compound, symmetry, functional, result
Zr3CoB7, Cmcm, r²SCAN, zirconium 4d occupation number per atom 3.0; normalized first moment of the occupied Zr 4d projected density of states about EF -3.41 eV; cobalt 3d occupation number per atom 7.7; normalized first moment of the occupied Co 3d projected density of states about EF -2.62 eV; boron 2p occupation number per atom 2.5; normalized first moment of the occupied B 2p projected density of states about EF -4.94 eV
Ru5Al4Sn, "P4/mmm, #123", r²SCAN, reflectivity at 450 nm 44 %; reflectivity at 550 nm 34 %; reflectivity at 633 nm 27 %; reflectivity at 650 nm 28 %
LaAgMgTe3, "P2_1/m, #11", r2SCAN+rVV10, DOS-weighted average of E − E_VBM over occupied Te 5s states -10.79 eV; tellurium 5p occupation number per atom 4.8; DOS-weighted average of E − E_VBM over occupied Te 5p states -2.26 eV
B2 MgPd, -, r²SCAN, unscreened plasma energy of the conduction electrons 7.85 eV; −ε′/ε″ (633 nm) 1.2; solar absorptance of an opaque sample 24 %; T_vis of a 10 nm film 43 %; average interband ε₂ between 800 and 2500 nm 6.4